## CuIn5S8 in F-43m
r2SCAN shifted to the HSE06 gap results
optical absorption coefficient for vertical transitions at a wavelength of 589 nm: 1.3 per μm
photovoltaic efficiency limit of a 0.5 μm film from direct optical transitions: 20.8 %

## La2Zn5Al in Cmcm
DFT-r2SCAN results
mean net atomic charge of La from Bader analysis: 1.39 e
mean net atomic charge of Zn from Bader analysis: -0.55 e
mean net atomic charge of Al from Bader analysis: -0.01 e